DFT results

We ran r2SCAN on barium zirconate [#65] and found that its lowest optical phonon frequency at Γ (imaginary shown as negative) is 65.06 cm^-1.
We ran MACE-MPA-0 (machine-learned potential) on Zn2RuLa3 [#123] (-2.4% biaxial (001) strain at constant perpendicular cell length) and found that its lowest optical phonon frequency at Γ (imaginary shown as negative) is 35.41 cm^-1.